Calculated properties

We ran r2SCAN meta-GGA on Ga3CoSm8 [P63mc, #186] and found that its total moment (4f moments not included) is 0.00 μB per formula unit.

We ran r2SCAN meta-GGA on RuPrBa2O6 [C2/m, #12] and found that its total moment (4f moments not included) is 0.00 μB per formula unit.

When Pr4K2O2Cl9 [P21/m, #11] is calculated with r²SCAN+rVV10, the total moment (4f moments not included) is 1 μB per formula unit and the magnetization excluding 4f moments is 0.027 T.

We ran r²SCAN+U on MoTmSr2O6 [C2/m, #12] and found that its total moment (4f moments not included) is 0.00 μB per formula unit.

When Tm5Ru2O12 [C2/m] is calculated with r2SCAN meta-GGA, the total moment (4f moments not included) is 0.00 μB per formula unit.

We ran r²SCAN+U on Cu2Pr2O5 [Pbam, #55] and found that its total moment (4f moments not included) is 0.00 μB per formula unit.

We ran r2SCAN meta-GGA on GaNiEr3S7 [P63, #173] and found that its total moment (4f moments not included) is 0.00 μB per formula unit.

When Pr4C2Cl5 [Immm] is calculated with r2SCAN meta-GGA, the total moment (4f moments not included) is 0.00 μB per formula unit.

When Ga2Co15Pr2 [R-3m, #166] is calculated with r2SCAN meta-GGA, the total moment (4f moments not included) is 23.90 μB per formula unit, the magnetization excluding 4f moments is 1.10 T and the percentage spin polarisation at E_F without 4f moments is -51.

When Bi3CuPr5 [P63/mcm, #193] is calculated with r²SCAN+rVV10, the total moment (4f moments not included) is 0.83 μB per formula unit, the magnetization excluding 4f moments is 0.036 T and the percentage spin polarisation at E_F without 4f moments is 10.

When Tb5Sb3 [P63/mcm] is calculated with r²SCAN+rVV10, the total moment (4f moments not included) is 0.00 μB per formula unit.

We ran r²SCAN+U on Ba2NdMoO6 [C2/m] and found that its total moment (4f moments not included) is 0.00 μB per formula unit.

When Ho2CuS2O14Te2 [P-1, #2] is calculated with r²SCAN+U, the total moment (4f moments not included) is 0.00 μB per formula unit.

We ran r2SCAN meta-GGA on PrFeGe3 [I4mm] and found that its total moment (4f moments not included) is 1.06 μB per formula unit, its magnetization excluding 4f moments is 0.13 T and its percentage spin polarisation at E_F without 4f moments is 8.

When Nd5V2O12 [P-1] is calculated with r²SCAN+U, the total moment (4f moments not included) is 0.00 μB per formula unit.

We ran r²SCAN+rVV10 on Er5Sb3 [P63/mcm, #193] and found that its total moment (4f moments not included) is 0.76 μB per formula unit, its magnetization excluding 4f moments is 0.043 T and its percentage spin polarisation at E_F without 4f moments is -9.

When Ru2NdBa3O9 [P63/m, #176] is calculated with r2SCAN meta-GGA, the total moment (4f moments not included) is 0.00 μB per formula unit.

We ran r2SCAN meta-GGA on ReTbBa2O6 [Fm-3m, #225] and found that its total moment (4f moments not included) is 0.00 μB per formula unit.

When UNd2Cs2S6 [C2/m, #12] is calculated with r²SCAN+rVV10, the total moment (4f moments not included) is 0.00 μB per formula unit.

When MnErSi [Pnma, #62] is calculated with r2SCAN meta-GGA, the total moment (4f moments not included) is 0.00 μB per formula unit.

We ran r²SCAN+rVV10 on NpHo3Cs3S8 [R-3m, #166] and found that its total moment (4f moments not included) is 3 μB per formula unit and its magnetization excluding 4f moments is 0.078 T.

We ran r2SCAN meta-GGA on DyCoGe [Pnma] and found that its total moment (4f moments not included) is 0.00 μB per formula unit.

When MnTmGe [Pnma, #62] is calculated with r2SCAN meta-GGA, the total moment (4f moments not included) is 0.00 μB per formula unit.

When Sm2CoGe2 [C2/m] is calculated with r2SCAN meta-GGA, the total moment (4f moments not included) is 0.00 μB per formula unit.